Computed values

3C-SiC (F-43m), B on Si's site next to a vacancy of Si, 3C polytype, charge -1, spin 1, about Cs symmetry, nucleus: B with 4 C at 1.66 to 1.79 Å, part of the defect, 4.96 Å from the atom with the most spin
functional: HSE06 hybrid DFT
remark: the ground state is unsure; may be spin-contaminated; the sign means little, as η is near 1
nuclear quadrupole coupling constant of ¹¹B: -0.55 MHz
EFG asymmetry (V<sub>xx</sub> − V<sub>yy</sub>)/V<sub>zz</sub>: 0.95

clean amorphous Al<sub>2</sub>O<sub>3</sub>, surface O atom (bonded to H and 2 Al; donating an H bond to O; 1.3 Å below the adsorbate-free surface's top heavy atom) beside reacted acetylacetone (enol) (split into C5H7O2 (on Al) and H (on O)), at a coverage of 0.90/nm²
functional: r²SCAN+rVV10
remark: one small patch, and a learned potential made the glass; other products may be lower
internuclear distance of the oxygen-hydrogen bond: 1.04 Å
d<sub>min</sub>(O–Al): 1.78 Å
longest O–Al bond: 1.79 Å
length of the hydrogen bond donated to oxygen, measured between H and the acceptor: 1.52 Å

c-boron nitride, Cu substituting for B, charge -1, spin 1/2, about Cs symmetry, nucleus: N with 3 B at 1.49 to 1.51 Å and 1 Cu at 1.81 Å, 1.81 Å from the atom with the most spin
functional: r²SCAN on HSE06 geometries
¹⁴N nuclear quadrupole coupling constant: -1.58 MHz
Voronoi spin population of the atom: 0.102 electrons

a-InGaZnO<sub>4</sub> terminated by OH at an areal density of 6.9 nm⁻², band of the skeletal bend at SiH2 bonded to N and O (mixed with the skeletal bend at C bonded to three C and N; rock of CH3 bonded to C; one mode per cell) at the reacting site before the step O-SiH2(NHtBu)* + H2O → O-SiH2(OH)* + tBuNH2 (earlier: SiH2(NHtBu)2 binds at O-H and loses NHtBu as tBuNH2), cell area 1.2 nm²
functional: r²SCAN+rVV10
remark: not checked against measurements; one small patch, and a learned potential made the glass
IR intensity per cell with the field normal to the surface: 1.5 km/mol

ferroelectric orthorhombic HfO<sub>2</sub>, (F<sub>O</sub> + F<sub>O</sub>) complex, charge +1, spin 1/2, on the O site with 3 Hf at a mean 2.10 Å and the O site with 3 Hf at a mean 2.10 Å, about C1 symmetry, nucleus: Hf with 5 O at 2.05 to 2.31 Å and 2 F at 2.17 to 2.31 Å, with the most spin
functional: PBEsol on HSE06 geometries
remark: this charge is never the stable one; the electron may be partly the host's own
Voronoi spin population of the atom: 0.235 electrons

α-In<sub>2</sub>Se<sub>3</sub>-type AlInSe<sub>2</sub>Te monolayer, atomic planes Se/Al/Te/In/Se from bottom to top, initialized polar with the tetrahedrally coordinated metal underneath the octahedrally coordinated one, then relaxed
functional: DFT (PBEsol)
remark: not checked against measurements; rough, as the gap is nearly or fully closed; the polar form is unstable; another form is lower than the polar one
VBM energy with the top-side vacuum level set to zero: -5.305 eV
E<sub>C</sub> − E<sub>vac</sub>,top: -5.305 eV

an SnS-type monolayer of SiGeSe2 (Si and Se above, Ge and Se below), uniform polarization reversal at fixed lattice, s is the path length over all atoms
functional: r²SCAN+rVV10
remark: not checked against measurements
polar cation displacement in the armchair direction at s = 0.23 Å: 0.58 Å
polar cation displacement in the armchair direction at s = 0.55 Å: 0.36 Å
polar cation displacement in the armchair direction at s = 0.85 Å: 0.15 Å
polar cation displacement in the armchair direction at s = 1.13 Å: 0.06 Å
polar cation displacement in the armchair direction at s = 1.39 Å: -0.03 Å
polar cation displacement in the armchair direction at s = 1.74 Å: -0.23 Å

amorphous In-Ga oxide (In:Ga = 3:1), O atom (of a hydroxyl; neighbours In at 2.24 Å (which has 6 O), In at 2.40 Å (6 O), In at 2.47 Å (6 O); H at 0.977 Å; 0.98 Å from the defect) at interstitial H (charge +1; as a hydroxyl; nearest metals In at 2.4 Å, In at 2.6 Å, In at 2.6 Å, In at 2.8 Å and In at 2.9 Å), 1 eV broadening, energy scale calibrated to ZnO's measured peak
functional: r²SCAN with a full core hole
remark: not checked against measurements; a learned potential made the glass
O K-edge XANES peak height (absolute cross section, peak 1 of 4): 0.92 Mb
O K-edge absorption cross section at the 2nd of 4 peaks: 1.07 Mb
O K-edge XAS peak height (absolute cross section, 3rd of 4 peaks): 0.74 Mb
peak absorption cross section σ<sub>peak</sub> at the oxygen K edge (4th peak out of 4): 0.36 Mb

monoclinic O<sub>2</sub>Zr, (Ge<sub>Zr</sub> + Ge<sub>Zr</sub>) complex, charge -1, spin 1/2, about C1 symmetry, nucleus: O with 1 Ge at 1.84 Å and 2 Zr at 2.07 to 2.15 Å, 1.84 Å from the atom with the most spin
functional: HSE06 hybrid DFT
remark: this charge is never the stable one
p contribution to the site's PAW-sphere spin magnetisation: 0.067 electrons

C (Fd-3m), Si on C's site next to a vacancy of C, charge -1, spin 1/2, about C2h symmetry, nucleus: C with 4 C at 1.53 to 1.55 Å, 2.47 Å from the atom with the most spin, mean of 4 alike
functional: PBEsol on HSE06 geometries
¹³C Fermi contact term a: 5.10 MHz
dipolar part of the ¹³C hyperfine interaction, (A∥ − A<sub>iso</sub>)/2: 1.89 MHz
Voronoi spin population of the atom: 0.012 electrons

CO adsorbed on the clean GaP(110) surface, non-dissociative adsorption, θ = 0.80 nm⁻²
functional: r²SCAN+rVV10
slab deformation energy: 0.08 eV
adsorbate strain energy (distortion/interaction analysis): 0.00 eV
interaction energy (E<sub>int</sub>) of the distorted fragments, adsorbate and surface: -0.60 eV
nonlocal dispersion component of E<sub>ads</sub>: -0.12 eV
ΔZPVE upon adsorption: 0.05 eV
highest-frequency harmonic mode of the adsorbate: 2187 cm⁻¹

supported Bi_4 cluster on the θ-TaN(0001) surface with a complete NH layer in the next N positions, most stable structure located, not reacted with the substrate
functional: DFT (PBEsol)
remark: the same calculation in r2SCAN+rVV10 missed its lab check; the intact adatom is only metastable; an idealized termination
binding energy per atom relative to isolated adatoms (positive = bound): 1.68 eV
dissociation energy for loss of one atom as an isolated adatom: 3.00 eV

α-cristobalite SiO<sub>2</sub>(101) surface with 4.9 single silanol groups per nm², Si atom (in C2H9N2Si; bonded to H and 2 N, and to O of the surface) of the adsorbed product of the step O-SiH(NMe2)2* + NH3 → O-SiH(NH2)(NMe2)* + HNMe2 (earlier: SiH(NMe2)3 binds at O-H and loses NMe2 as HNMe2), at a coverage of 0.61/nm²
functional: r²SCAN on r²SCAN+rVV10 geometries
remark: the product may have lower forms
ground-state QTAIM charge of Si: 3.01 e
atoms-in-molecules (AIM) charge on Si with the core vacancy present and its charge counted: 2.87 e
core-hole-induced increase in the adsorbate's Bader electron count (overestimates CT): 0.23

gaseous LaCl2(NHtBu), name: (tert-butylamido)dichlorolanthanum
functional: binary-encounter-Bethe (BEB) theory on G0W0 levels//ωB97X-D3(BJ)
remark: not checked against measurements
ionization rate constant K<sub>iz</sub> for Maxwellian electrons at T<sub>e</sub> = 2 eV: 7.8e-16 m³/s
ionization rate constant K<sub>iz</sub> for Maxwellian electrons at T<sub>e</sub> = 3 eV: 6.3e-15 m³/s
ionization rate constant K<sub>iz</sub> for Maxwellian electrons at T<sub>e</sub> = 5 eV: 4e-14 m³/s
ionization rate constant K<sub>iz</sub> for Maxwellian electrons at T<sub>e</sub> = 10 eV: 2e-13 m³/s

F interstitial in amorphous Ga-Zn-O (Ga:Zn = 2:1), Q = -1, fluoride ion, CN = 2, F–Ga/F–Zn distances 1.92/2.09 Å
functional: r2SCAN meta-GGA
remark: a learned potential made the glass
ω<sub>max</sub> of the defect (harmonic, host fixed): 384 cm⁻¹
Bader effective charge of that F: -0.79 e

O<sub>4</sub>SiZr (I4<sub>1</sub>/amd, No. 141), (F<sub>O</sub> + V<sub>Zr</sub>) complex, in the q = -1 charge state
functional: r2SCAN meta-GGA
Q_O (Bader, single atom at r = 3.1 Å from the defect centre): -0.85 e
mean Bader charge on the 2 O atoms in the lower-valued of 2 groups at 3.3 Å from the defect centre: -1.49 e
q<sub>Bader</sub>(O) for one atom 3.3 Å from the defect center (higher of 2 distinct values at this distance): -1.41 e
average Bader charge of 3 O atoms 3.5 Å from the defect center: -1.49 e
Q_Zr (Bader, single atom at r = 3.5 Å from the defect centre): 2.74 e